| Compound | Symmetry | Case | Method | Result |
|---|---|---|---|---|
| GaIn4P3As2 | R3m | +3% [11-20] uniaxial strain, lateral dimensions fixed | N12 | E(ε) − E(0) 7.557 meV per atom; σ (uniaxial, tension positive) 3.224 GPa |
| rock-salt PbTe | Fm-3m | +0.75% uniaxial deformation along [110] | PBEsol | E(ε) − E(0) 0.281 meV per atom; σ (uniaxial, tension positive) 0.360 GPa |
| Ti-Ni compound Ti2Ni | I4/mmm | +1.2% isotropic strain within the (001) plane | PET-OMAD-S (machine-learned potential) | E(ε) − E(0) 2.018 meV per atom; average in-plane stress (tensile positive) 2.001 GPa |
| magnesium zinc telluride Mg3Zn2Te5 | I-4m2 | +0.75% uniaxial deformation along [001] | PBEsol | E(ε) − E(0) 0.162 meV per atom; σ (uniaxial, tension positive) 0.225 GPa |
| zircon-type ZrSiO4 | - | +4.5% isotropic strain within the (110) plane | vdW-DF-C09 | E(ε) − E(0) 39.95 meV per atom; average in-plane stress (tensile positive) 12.62 GPa |
| chalcopyrite GaCuSe2 | - | +2.25% biaxial (110) strain at constant perpendicular cell length | PET-OMat-S+D3(BJ) (machine-learned potential) | E(ε) − E(0) 10.48 meV per atom; average in-plane stress (tensile positive) 3.259 GPa |
| Ca4As2BrI | R-3m | +4.5% shear strain between [11-20] and [1-100] | r²SCAN | E(ε) − E(0) 4.856 meV per atom; tangential stress 1.165 GPa |
| barium iron oxide BaFeO3 | Pm-3m | -2.25% biaxial (001) strain at constant perpendicular cell length | PET-OMat-S (machine-learned potential) | E(ε) − E(0) 12.42 meV per atom; average in-plane stress (tensile positive) -7.108 GPa |